First-principles data

DFT-r2SCAN gives Ge3Si4C3 (space group R3m, No. 160) (pressure: 6 GPa) a (V − V0)/V0 of -4.762 %.

DFT-HSE06 gives Cu2NiSiSe4 (space group Pmn21, No. 31) a maximum local spin moment of 1.420 μ_B.

MACE-MPA-0 (machine-learned potential) gives Mg2ScBiO6 (space group R3) (remark: without LO-TO splitting) an ω_max(Γ) of 608 cm⁻¹.

DFT-r2SCAN predicts that Ba3Sr2CaPd3Ag3 (space group C2, No. 5) (biaxially strained by +1% in the (100) plane) has a d_max from Ca to its first coordination shell of 3.597 Å and a perpendicular strain ε⊥ along the (100) normal of -0.691 %.

TASK predicts that 2H-WTe2 (+1.5% [11-20] uniaxial strain) has a calculated minimum direct energy gap of 1.084 eV.

DFT-PBEsol gives IrRh2Pt12 (space group I4/m, No. 87) a DOS near EF (about ±0.4 eV) of 1.514 states/eV per atom.

DFT-PBEsol gives SrHfO3 (space group Cmcm, No. 63) (+2% [100] uniaxial strain) an electron effective mass of 0.55 m_0.

TASK gives 4H-SnS2 (pressure: 4 GPa) a median optical transition energy of 6.712 eV.